Task: estimate the DFT (PBEsol) result for ZnCd2Se3 [I212121].
Answer: volume 23.2 Å³ per atom

Q: What does r2SCAN meta-GGA give for Al6P2As3Sb [Pmm2]?
A: The volume is 23.0 Å³ per atom.